Simulation summary

| Crystal | System | Method | Al-O distance in the transition state (breaking bond) [Å] | Magnitude of the transition state's imaginary frequency (rigid slab) [cm-1] | Net Bader charge on the adsorbate in the transition state [e] | Zero-point correction to the forward barrier [eV] |
|---|---|---|---|---|---|---|
| Al(C2H5)2(dmap)* → Al(C2H5)2* + dmap* over the Al-terminated NiAl(100) slab | dmap: 1-dimethylamino-2-propoxide | rev-vdW-DF2 | 2.75 | 112 | -1.65 | -0.03 |